DFT results

Within PBEsol, chromium manganese iron boride (Cr4MnFeB4) (space group No. 83) (under uniaxial strain of +1.5% in the [001] direction, other dimensions fixed) is found to have a magnetization M of 0.33 μB per atom.
PbB2VO6 (space group No. 148) was studied in PBEsol, where its magnetization M equals 0.10 μB per atom.
lithium manganese fluoride (Li5MnF8) (space group No. 65) was studied in PBE+U, where its magnetization M equals 0.29 μB per atom.
molybdenum vanadium oxide (MoV3O8) (space group No. 12) was studied in TPSS, where its magnetization M equals 0.41 μB per atom.
As measured, FeF2 (amorphous) has a saturation moment per atom of 1.3 μB (film, approximate; saturated at high field, below 21 K, magnetization). Within HSE06, rutile ferrous fluoride (biaxial ε_∥ = -1%, (001) plane) is found to have a magnetization M of 0.00 μB per atom.
Within r²SCAN, NaTiNI (space group No. 160) is found to have a magnetization M of 0.25 μB per atom.
Within RPBE, the Co-Ag compound CoAg (space group No. 187) is found to have a magnetization M of 0.92 μB per atom.
Within RPBE, titanium vanadium oxide (TiVO4) (space group No. 65) is found to have a magnetization M of 0.17 μB per atom.